Calculated properties

r2SCAN with HSE06 band edges gives a Se(F) center in rutile F2Mg [P42/mnm, #136] (remark: this method missed its lab check on levels) a zero-phonon line for hole capture in charge state -1 of 5.85 eV, a relaxation energy E_rel (hole capture, initial charge -1) of 2.02 eV, a mean phonon energy of the q → q + 1 hole-capture transition with q = -1 of 45 meV, a S (Huang–Rhys, lower bound) for h⁺ capture at q = -1 of 44.8, a ΔEb (classical, nonradiative hole capture, q = -1) of 1.83 eV and an emission linewidth at 300 K for hole capture by the -1 charge state of 0.85 eV.
PBE0-D3(BJ)/SMD//B3LYP-D4 gives the aqueous-phase oxidation of AlCl2(H2O)-PH2 (a model cluster for AlP) with Br2 at the Al-P bond (explicit solvation by 3 extra waters, 1 molar etchant, oxidation in more than one elementary step) (remark: this method missed its lab check; rough, as its top isn't a saddle; the metal has fewer neighbors than in many solids, so may react far more easily than its film; the metal may hold too few waters; ωB97M-V's barriers on metals are below measured ones) an effective activation Gibbs energy at 25 °C (maximum rise above the lowest preceding minimum, reactants included) of 8.6 kJ mol⁻¹ and a decadic logarithm of the Eyring–Polanyi rate per bond in s⁻¹ at 25 °C with etchant at 1 mol dm⁻³ of 11.3.
transition-state theory on PBEsol with r2SCAN+rVV10's prefactor predicts that an individual Pt adatom at the Ir(111) B-step with triangular microfacets (remark: the same calculation in r2SCAN+rVV10 missed its lab check on barriers) has a single-path rate of terrace migration by hopping at 25 °C of 1.4e+07 s⁻¹, a single-path rate of terrace migration by hopping at 100 °C of 1.4e+08 s⁻¹, a single-path rate of terrace migration by hopping at 250 °C of 2.1e+09 s⁻¹ and a single-path rate of terrace migration by hopping at 400 °C of 9.3e+09 s⁻¹.
rev-vdW-DF2 predicts that an ordered monolayer of the alcohol C12H26O (R-OH → RO* + ½ H2, R = dodecyl) on bare Ta(110) substrate (areal density 3.72 nm⁻², 2-molecule supercell) (remark: not checked against measurements) has a ΔE_rxn per molecule (vs uncoated surface + gas, negative if favourable) of -3.16 eV, an energy change per unit area on reaction of the gas with the uncoated surface (negative if energy is released) of -11.8 eV/nm² and a work function Φ of the uncoated substrate of 5.02 eV.
TASK on r2SCAN geometries gives GaAs (space group F-43m) doped with 3.4×10²⁰ cm⁻³ Ca occupying 1.56% of the Ga sublattice (periodic dopants in the neutral charge state, lattice vectors of the r2SCAN-relaxed undoped host, spin-orbit effects omitted) (remark: not checked against measurements) a doping-induced valence band edge shift (aligned at the host cores) of 0.046 eV, a valence-band-edge spectral weight after doping of 90 %, a Ca character of the VBM of 1.9 %, a doping-induced conduction band edge shift (aligned at the host cores) of 0.023 eV, a CBM spectral weight of 95 % and a Ca contribution to the conduction band minimum of 0.0 %.
rev-vdW-DF2 with HSE06 band edges predicts that a Nb(Zn) center in TeZn [F-43m, #216] (each chemical potential set to the energy per atom of the pure element) (remark: not checked against measurements) has a formation energy (EF = Eg/2) of 2.65 eV and an energetically most favorable charge state, Fermi level halfway between VBM and CBM of 1 e.
harmonic transition-state theory on RPBE//rev-vdW-DF2 gives the reaction RhCl(CO)* → RhCl* + CO* on Rh(211) precovered with 15.0 O per nm² (1.07 nm² cell) (remark: the surface itself rearranges; the layer rearranges into a higher form than its reference, and a lower one may exist; the search may have missed a lower arrangement of the layer) a lg(k_fwd/s⁻¹) at 200 °C of -9.8, a lg(k_fwd/s⁻¹) at 300 °C of -5.6 and a lg(k_fwd/s⁻¹) at 400 °C of -2.6.
hybrid DFT (HSE06) gives the Mg(Hf)–C(O) center in ferroelectric orthorhombic HfO2 (charge +1, spin 1/2, on the O site with 3 Hf at a mean 2.10 Å, about C1 symmetry, nucleus: Hf with 6 O at 2.10 to 2.26 Å and 1 C at 2.26 Å, 2.26 Å from the atom with the most spin) (remark: the electron may be partly the host's own; the isotropic part lacks core polarization) an isotropic hyperfine coupling constant of ¹⁷⁷Hf of -9.04 MHz and a ¹⁷⁷Hf dipolar HFC A_dip (A∥ = A_iso + 2A_dip) of 4.58 MHz.
r2SCAN with HSE06 band edges predicts that a Fe(Pb) center in O3PbZr [Pbam, #55] (at the 4g position with 4 O nearest neighbors at 2.50 Å on average) (remark: a further charge may be stable; the carriers may be the host's own; a charge may not be stable; this method missed its lab check) has a max. stable charge state q of 3 e.
HSE06 on r2SCAN geometries gives an H atom (of a hydroxyl; nearest O at 0.983 and 1.99 Å; its O has Zn at 1.99 Å (which has 4 O), In at 2.30 Å (6 O), In at 2.46 Å (6 O)) at interstitial H (charge +1; as a hydroxyl; nearest metals Zn at 2.4 Å, Zn at 2.6 Å, In at 2.7 Å, In at 2.9 Å and In at 2.9 Å) in amorphous In-Zn oxide (In:Zn = 2:1) (remark: such values missed their lab check, which had only other elements; a learned potential made the glass) a ²H quadrupole coupling constant C_Q of 0.243 MHz and an asymmetry parameter of the nuclear quadrupole interaction of 0.04.
DFT (r2SCAN) predicts that an O atom (bonded to 1 Ga and 3 Zn; to 2 Ga and 1 Zn without the defect; 2.22 Å from the defect) at an O vacancy with one H 3.7 Å away (charge -1; as H on metal; the missing O was bonded to 2 Ga and 1 Zn; the metals nearest to the vacant site are Zn at 1.4 Å, In at 1.9 Å, Zn at 2.3 Å, Ga at 3.0 Å and Zn at 3.3 Å) in a-InGaZnO (In:Ga:Zn = 1:1:2) (remark: such values missed their lab check; a learned potential made the glass; metals trap two of the electrons, and in HSE06 such forms are almost never as stable as charge +1) has a ¹⁷O quadrupole coupling constant (C_Q) of 3.06 MHz and an asymmetry parameter of the nuclear quadrupole interaction of 0.89.
DFT (r2SCAN) gives a Ga atom (bonded to 5 O; to 4 O without the defect; 3.84 Å from the defect) at an O vacancy (charge +2; the missing O was bonded to 4 In; nearest metals In at 2.1 Å, In at 2.2 Å, In at 2.2 Å, In at 2.2 Å and Ga at 3.4 Å) in amorphous In-Ga oxide (In:Ga = 1:1) (remark: such values missed their lab check; a learned potential made the glass) a ⁷¹Ga quadrupolar coupling constant C_Q of 15.3 MHz and an asymmetry parameter of the nuclear quadrupole interaction of 0.86.
DFT (r2SCAN) predicts that AlP (space group F-43m) doped with 7.6×10²⁰ cm⁻³ Be occupying 3.12% of the Al sublattice (periodic dopants in the neutral charge state, lattice vectors of the r2SCAN-relaxed undoped host, spin-orbit effects omitted) (remark: the same calculation in HSE06 missed its lab check) has a hole Drude effective mass of 0.646 m_e and a bare plasma frequency ωp of 1.27 eV.
r2SCAN ΔSCF on r2SCAN+rVV10 geometries predicts that a surface O atom (bonded to 2 H and Zn; donating an H bond to O; 0.6 Å above the adsorbate-free surface's top heavy atom) beside reacted TaCl5 (split into Cl4Ta (on O and Zn) and Cl (on Zn)) on hydroxylated (0001) surface of wurtzite ZnO with 5.6 bridging OH groups per nm² (coverage = 0.92/nm2) (remark: its lab check passed, but had no case like this; the slab has an unscreened polarization field; other products may be lower) has a core-hole screening contribution to the O 1s BE shift relative to the substrate signal of 1.98 eV.
r2SCAN ΔSCF on r2SCAN+rVV10 geometries predicts that a Ti atom (in C6H18N3Ti; bonded to 3 N, and to 2 O of the surface) of the adsorbed product of the step O-H* + Ti(NMe2)4 → O-Ti(NMe2)3* + HNMe2 on hydroxylated (0001) surface of hexagonal La2O3 with 10.0 OH groups per nm² (coverage = 0.83/nm2) (remark: not checked against measurements; one of several forms of this termination; the surface is metastable, as it has a lower form; the product may have lower forms; less sure for a transition metal in a compound) has an initial-state part of the Ti 2p3/2 shift (relative to Ti bonded to 4 N in gaseous Ti(NMe2)4) of -0.12 eV.
hybrid DFT (HSE06) gives an O vacancy with added H and F near the interface of Al2O3 on GaN(0001) (0.8 Å into amorphous Al2O3 from interface 1 (Ga face, (0001), of GaN)) (remark: one site in one model; a lower structure may be missing; not checked against measurements) a passivation reaction energy (negative if exothermic) exchanging atoms with H2 molecules and F2 molecules at a Fermi level at mid-gap of GaN of -5.18 eV and a passivation reaction energy (negative if exothermic) from HF (Fermi level at mid-gap of GaN) of -2.28 eV.